formula, space group, theory, shear modulus (Hill average) [GPa], Young's modulus (Hill average) [GPa], elastic constant C11 [GPa], elastic constant C12 [GPa], elastic constant C13 [GPa], elastic constant C33 [GPa]
PbGe2SSe2, P-3m1, PET-MAD-S 1.6 (machine-learned potential), 33.04, 83.03, 97.19, 28.55, 42.93, 88.26